Simulation summary

formula, symmetry, method, V/N [Å³/atom]
K₃BiF₆, #146, DFT (LDA), 18.0
Te4As3PI4, P3m1, rVV10, 32.4